1. tetragonal HfCoSi in P4/nmm, (100) face, film thickness 9.2 Å: BEEF-vdW (remark: doubtful: it includes the strain energy of another functional's geometry) surface energy γ 2.59 J m⁻²
2. Sc2Zr3Zn2 in R3m, neutral Zn vacancy (next to 6 Sc, 3 Zn and 2 Zr), 28-atom cell, from the pure elements: r2SCAN meta-GGA ΔEf 2.11 eV
3. monoclinic Ba2GeAs2 in P2_1/c, Se_As defect (site 2 of 2), 1-in-16 replacement: DFT (PBEsol) (remark: doubtful: the moment doesn't fit the electron count, so bands are partly filled on this k-mesh) net spin magnetisation per cell 0.825 μ_B, highest spin moment of any atom 0.063 μ_B
4. alpha-cristobalite SiO2 in P41212, (001) surface, 10.6 Å film: BKS (force field) surface energy γ 3.12 J m⁻²; vs lab value: SiO2 (amorphous): mean surface energy = 0.259 J/m² (296 K, surface in air, HF solution calorimetry)
5. monoclinic CoNiInSb in P2_1, (001) face, film thickness 15.3 Å: DFT (PBEsol) density of states within about 0.2 eV of the Fermi energy 0.657 states/eV per atom
6. hexagonal Ca3N in P6_3/mcm, V_N⁰ defect, 24-atom supercell: r2SCAN meta-GGA mean outward NN displacement Δr around the defect 0.192 Å, maximum displacement of a host atom from its unrelaxed position 0.193 Å
7. hexagonal SiGe in P6_3mc, V_Si⁰ defect (site 1 of 3), 36-atom host supercell, Ge-rich regime: TM (remark: doubtful: it includes the strain energy of another functional's geometry) ΔEf 2.32 eV
8. hexagonal LaCl3: DFT (PBEsol) heat of formation -2.50 eV per atom; vs lab value: formation enthalpy = -2.7761 eV/atom (298 K)
9. Ta3WS7Se in Cm, neutral Ta vacancy (site 3 of 3), 36-atom cell: rev-vdW-DF2 density of states within about 0.4 eV of the Fermi energy 0.508 states/eV per atom
10. W4S7Te in Pm: r²SCAN+D3(BJ) lattice parameter a 5.540 Å, lattice parameter b 3.210 Å, c-axis length 12.79 Å
11. orthorhombic TaCo5 in Cmmm: EAM (force field) mean atomic volume 12.0 Å³ per atom
12. tetragonal HfTi4C5 in I4/m, (001) face, film thickness 8.7 Å: r2SCAN meta-GGA density of states within about 0.2 eV of the Fermi energy 0.174 states/eV per atom